DFT results

| Compound | Space group | System | measured | Theory | Remark | Theoretical VBM–CBM gap [eV] |
|---|---|---|---|---|---|---|
| InAl3PSb3 | #160 | -1% uniaxial strain along [11-20] | - | DFT-r2SCAN | - | 0.6 |
| Pb4SnTe5 | Immm | - | Pb0.8Sn0.2Te (alloy, Fm-3m): band gap 0.21 eV (300 K, p-type, electrolyte contact, near-surface region, capacitance-voltage extrapolation) | DFT-PBEsol | - | 0.4 |
| LiCuInAlSe4 | I-4 | - | - | DFT-HSE06 | - | 2.2 |
| Ca2HfSnO6 | #12 | - | - | DFT-PBEsol | - | 4.0 |
| Pd2P4SO11 | #3 | - | - | r2SCANh | - | 3.1 |
| SnHgSeTe | #187 | - | - | DFT-HSE06 | - | 0.0 |
| AlB2PAs2 | #44 | -1% uniaxial strain along [010] | - | GW (G0W0 from PBE) | - | 1.2 |
| ZrCuSiAs-type CeCuOSe | - | on the lattice of CeCuOTe | - | DFT-HSE06 | doubtful | 2.1 |